Computed values

| Crystal | System | Method | Remark | net Ru growth per cycle at 300 °C [atoms/nm²] |
|---|---|---|---|---|
| thermal atomic layer deposition of Ru on Ru(0001) from RuOF₄ and SiH(CH₃)₃, with RuOF₄ dosed first | doses: 10 Pa for 2 s then 100 Pa for 10 s, with 5 s purges | a mean-field microkinetic model on RPBE//rev-vdW-DF2 (worse than guessing on published processes) | this model missed its lab check; some by-products' volatility is assumed; no growth of Ru; that may be false, as this functional puts deposition too far uphill; the cycles swing, perhaps falsely, and their mean is taken | 0.049 |